Computed values

amorphous Ga-Zn oxide (Ga:Zn = 5:1), Ga atom (bonded to 5 O; to 4 O without the defect; 2.58 Å from the defect) at interstitial H (charge -1; as a hydroxyl; nearest metals Ga at 2.5 Å, Zn at 2.5 Å, Ga at 2.6 Å, Ga at 2.7 Å and Ga at 2.9 Å) by HSE06 on r²SCAN geometries (remark: such values missed their lab check; a learned potential made the glass; metals trap two of the electrons) -> ⁷¹Ga quadrupolar coupling constant C_Q 11.8 MHz
amorphous InGaZnO_x (In/Ga/Zn molar ratio 1/3/6), Ga atom (bonded to 4 O; 3.26 Å from the defect) at an O vacancy (charge +2; the missing O was bonded to 2 Ga and 2 Zn; nearest metals Zn at 2.1 Å, Ga at 2.5 Å, Zn at 2.5 Å, Ga at 3.3 Å and Ga at 3.3 Å) by r2SCAN meta-GGA (remark: such values missed their lab check; a learned potential made the glass; includes a lasting rearrangement of the glass) -> ⁷¹Ga quadrupolar coupling constant C_Q 9.3 MHz, η (EFG) 0.70
amorphous InGaZnO_x (In/Ga/Zn molar ratio 1/4/1), Ga atom (with a share of the trapped electrons; neighbours O at 1.89, 1.94 and 1.95 Å; nearest metal Ga at 2.60 Å; 2.54 Å from the defect) at interstitial H (charge -1; as a hydroxyl; nearest metals Ga at 2.4 Å, Ga at 2.4 Å, Ga at 2.5 Å, In at 2.6 Å and Ga at 2.8 Å) by HSE06 on r²SCAN geometries (remark: such values missed their lab check; a learned potential made the glass; metals trap two of the electrons, and in HSE06 such forms are almost never as stable as charge +1; includes a lasting rearrangement of the glass) -> ⁷¹Ga quadrupolar coupling constant C_Q 35.4 MHz, η (EFG) 0.45
amorphous Ga-Zn oxide (Ga:Zn = 1:1), Ga atom (bonded to 4 O at 1.80 to 1.90 Å), defect-free, quenched sample 5 by HSE06 on r²SCAN geometries (remark: such values missed their lab check; a learned potential made the glass) -> ⁷¹Ga quadrupolar coupling constant C_Q 16.3 MHz
amorphous Ga-Zn oxide (Ga:Zn = 1:2), Ga atom (bonded to 4 O; 3.41 Å from the defect) at an O vacancy (charge 0; the missing O was bonded to 1 Ga and 2 Zn; nearest metals Zn at 1.3 Å, Ga at 1.6 Å, Zn at 2.2 Å, Zn at 3.4 Å and Ga at 3.4 Å) by LAK on r²SCAN geometries (remark: such values missed their lab check; a learned potential made the glass) -> ⁷¹Ga quadrupolar coupling constant C_Q -10.6 MHz
amorphous Ga-Zn mixed oxide with a molar Ga-to-Zn ratio of 2:1, Ga atom (bonded to 4 O; 2.74 Å from the defect) at interstitial H (charge -1; as a hydroxyl; nearest metals Zn at 2.3 Å, Ga at 2.4 Å, Ga at 2.5 Å, Ga at 2.7 Å and Ga at 2.8 Å) by LAK on r²SCAN geometries (remark: such values missed their lab check; a learned potential made the glass; metals trap two of the electrons; includes a lasting rearrangement of the glass) -> ⁷¹Ga quadrupolar coupling constant C_Q 30.3 MHz
amorphous In-Ga mixed oxide with a molar In-to-Ga ratio of 1:2, Ga atom (bonded to 4 O; 3.38 Å from the defect) at an O vacancy (charge +2; the missing O was bonded to 1 In and 2 Ga; nearest metals Ga at 2.1 Å, Ga at 2.4 Å, Ga at 2.8 Å, In at 3.2 Å and Ga at 3.4 Å) by r2SCAN meta-GGA (remark: such values missed their lab check; a learned potential made the glass; includes a lasting rearrangement of the glass) -> ⁷¹Ga quadrupolar coupling constant C_Q 19.1 MHz, η (EFG) 0.74
non-crystalline Ga2O3, Ga atom (bonded to 4 O; 2.57 Å from the defect) at interstitial H (charge +1; as a hydroxyl; nearest metals Ga at 2.4 Å, Ga at 2.4 Å, Ga at 2.5 Å, Ga at 2.5 Å and Ga at 2.6 Å) by LAK on r²SCAN geometries (remark: such values missed their lab check; a learned potential made the glass) -> ⁷¹Ga quadrupolar coupling constant C_Q 13.4 MHz
amorphous InGaZnO_x (In/Ga/Zn molar ratio 2/3/1), Ga atom (bonded to 4 O; 3.54 Å from the defect) at an O vacancy holding one H (charge -1; as H on metal; the missing O was bonded to 1 In and 2 Ga; nearest metals Ga at 1.7 Å, In at 1.8 Å, Ga at 2.1 Å, Ga at 3.0 Å and Ga at 3.5 Å) by r2SCAN meta-GGA (remark: such values missed their lab check; a learned potential made the glass; the structure isn't a minimum in HSE06; metals trap two of the electrons, and in HSE06 such forms are almost never as stable as charge +1; includes a lasting rearrangement of the glass) -> ⁷¹Ga quadrupolar coupling constant C_Q -14.0 MHz, η (EFG) 0.57
amorphous InGaZnO_x (In/Ga/Zn molar ratio 1/3/2), Ga atom (bonded to 4 O; 3.64 Å from the defect) at interstitial H (charge -1; as H on metal; nearest metals Zn at 1.6 Å, Ga at 1.9 Å, Ga at 2.7 Å, Zn at 2.7 Å and Zn at 3.6 Å) by HSE06 on r²SCAN geometries (remark: such values missed their lab check; a learned potential made the glass; usually not the lowest form at this charge) -> ⁷¹Ga quadrupolar coupling constant C_Q 9.1 MHz
non-crystalline InGaZnO4, Ga atom (bonded to 4 O; to 5 O without the defect; 2.36 Å from the defect) at an O vacancy (charge +2; the missing O was bonded to 2 In and 2 Ga; nearest metals In at 2.2 Å, Ga at 2.3 Å, Ga at 2.4 Å, In at 2.7 Å and Ga at 3.3 Å) by LAK on r²SCAN geometries (remark: such values missed their lab check; a learned potential made the glass) -> ⁷¹Ga quadrupolar coupling constant C_Q 9.4 MHz
amorphous InGaZnO_x (In/Ga/Zn molar ratio 2/1/3), Ga atom (bonded to 5 O; 2.66 Å from the defect) at an O vacancy with one H 3.6 Å away (charge -1; as H on metal; the missing O was bonded to 1 In, 2 Ga and 1 Zn; the metals nearest to the vacant site are Ga at 1.3 Å, In at 1.7 Å, Zn at 2.7 Å, Ga at 3.1 Å and Zn at 3.3 Å) by LAK on r²SCAN geometries (remark: such values missed their lab check; a learned potential made the glass; metals trap two of the electrons, and in HSE06 such forms are almost never as stable as charge +1) -> ⁷¹Ga quadrupolar coupling constant C_Q 25.3 MHz
amorphous In-Ga mixed oxide with a molar In-to-Ga ratio of 1:5, Ga atom (bonded to 4 O at 1.82 to 1.89 Å) (the 2nd highest in coupling of 5 such), defect-free, melt-quenched sample 6 by HSE06 on r²SCAN geometries (remark: such values missed their lab check; a learned potential made the glass) -> ⁷¹Ga quadrupolar coupling constant C_Q 11.2 MHz
amorphous In-Ga mixed oxide with a molar In-to-Ga ratio of 1:1, Ga atom (bonded to 4 O; to 5 O without the defect; 2.41 Å from the defect) at an O vacancy (charge 0; the missing O was bonded to 3 In and 1 Ga; nearest metals In at 1.6 Å, In at 2.0 Å, Ga at 2.4 Å, In at 2.4 Å and In at 3.7 Å) by r2SCAN meta-GGA (remark: such values missed their lab check; a learned potential made the glass) -> ⁷¹Ga quadrupolar coupling constant C_Q 26.9 MHz, η (EFG) 0.52